Simulation summary

According to DFT-PBEsol, a film with its surfaces parallel to the (110) planes of GaCoSc$_2$ (ca. 9 Å thick) (remark: not the ground state) has a magnetization M of 0.00 Bohr magnetons per atom.
According to DFT-r2SCAN, the (010) surface of PtPdIn in C2/m (8.2 Å film) has a specific surface energy of 1.45 J m-2.
According to PBEsol+DMFT, Pd incorporated on the As sublattice (PdAs) in Cu$_3$AsSe$_4$ in I-42m, #121 (substituted fraction x = 1/4) has a max. long-lived d moment (PM state) of 0.094 μB and a maximum instantaneous local moment of a d shell of 0.930 μB.
At the DFT-HSE06 level, a (100) slab of Sn$_4$CoMn in I422, #97 (t$_{film}$ = 9.6 Å) shows an average DOS within approximately ±0.2 eV of the Fermi level of 0.373 states/eV per atom, an electron spin polarization in an energy window around E$_F$ of -14.93 % and a maximum local spin moment of 4.100 μB.